First-principles data

Formula	Symmetry	System	Theory	Remark	Work function [eV]	experimental value
tetragonal ScYN2	#129	(100) facet, film 5.0 angstroms in thickness	GGA-PBE	-	3.06	-
orthorhombic ordered PtGe0.5Si0.5	#31	(100) facet, film 9.1 angstroms in thickness	PW91	-	4.84	-
cubic SrSi2	-	(001) facet, film 4.9 angstroms in thickness	r²SCAN+D4	-	3.32	-
K	Im-3m	(110) surface, 11.2 Å film	GGA-PBE	-	2.42	work function 2.39 eV (single crystal, (110) face)
CrSiTe3	-	point defect Fe_Cr in a sheet, 1/6 substitution	r²SCAN	doubtful: the run may have ended in a false, metastable or unconverged electronic or spin state	4.98	-
PdAuSn8	C222	(010) surface, 5.9 Å film	r²SCAN	-	4.24	-
ZrTiTe4	-	Nb substituting for Zr in a sheet, 16.7% Nb	GGA-PBE	-	4.68	-
tetragonal Co2CeSi2	#139	(100) facet, film 3.9 angstroms in thickness	GGA-PBEsol	-	3.99	-
Ta2NbSi6	C222	(001) surface, 13.2 Å film	GGA-PBE	-	4.19	-
TiSi	-	(100) film, about 7 Å thick	DFT-LDA	-	4.14	-
CdSnS3	R3m	sheet, 3 layers	PBE+D3(BJ)	doubtful	6.65	-
face-centered cubic Al	-	(001) facet, film 16.1 angstroms in thickness	r²SCAN+D3(BJ)	-	4.24	work function 4.41 eV (fcc, (001) face)
trigonal CrRe2	#164	(0001) facet, film 6.6 angstroms in thickness	GGA-PBE	doubtful	4.97	-
AlCo	-	thin (110)-oriented layer, ca. 8 Å thick	GGA-PBEsol	-	4.97	-
rhombohedral Sn2AuIrZr2	#160	(11-20) facet, film 6.8 angstroms in thickness	DFT-LDA	-	4.26	-
monoclinic ordered Hf0.5Ti0.5Si	#11	(010) facet, film 7.4 angstroms in thickness	GGA-PBEsol	-	3.82	-
WMo	Cmmm	(010) surface, 8.9 Å film	GGA-PBEsol	-	4.84	-
Zr2S2SeTe	-	two-dimensional structure	GGA-PBE	-	4.97	-
rhombohedral Cu3Pd2	#166	(10-11) facet, film 7.0 angstroms in thickness	GGA-PBE	-	4.77	-
HfN	P63/mmc	(10-10) surface, 8.1 Å film	r²SCAN	-	3.97	HfN (Fm-3m): work function 3.7 eV
orthorhombic WTaGeSi3	#38	(010) facet, film 6.9 angstroms in thickness	GGA-PBEsol	-	4.32	-
hexagonal NbLiO2	#194	(11-20) facet, film 4.3 angstroms in thickness	GGA-PBE	-	2.88	-
trigonal In3NiPd	#156	(11-20) facet, film 6.7 angstroms in thickness	GGA-PBEsol	-	4.42	-
orthorhombic AlGa2As2Sb	#44	(010) facet, film 6.2 angstroms in thickness	PBEsol+D3(BJ)	doubtful	4.83	-
orthorhombic Ni2Fe3	#71	(001) facet, film 19.7 angstroms in thickness	GGA-PBEsol	-	4.56	-
CoNi2Si6	Immm	(100) surface, 5.7 Å film	GGA-PBEsol	-	4.98	-
fluorite-type Al2Pt	#225	(111) facet, film 10.2 angstroms in thickness	RPBE	-	4.09	-
orthorhombic ReThB4	#65	(010) facet, film 9.5 angstroms in thickness	r²SCAN+SOC	-	3.14	-
Zn	-	thin (10-10)-oriented layer, ≈12 Å thick, Zn → Ag substitution at the outermost Zn sites	GGA-PBE	-	4.65	-
orthorhombic PdHfSi	#62	(010) facet, film 7.7 angstroms in thickness	GGA-PBEsol	-	4.42	-
4H-Cu	#194	(0001) facet, film 4.2 angstroms in thickness	PBE+D3	-	4.78	Cu (Fm-3m): work function 4.48 eV (clean surface)
hexagonal WC	#194	(10-10) facet, film 12.6 angstroms in thickness	GGA-PBE	-	4.62	WC (P-6m2): work function 3.6 eV (Richardson constant 2.7 A/cm2K2)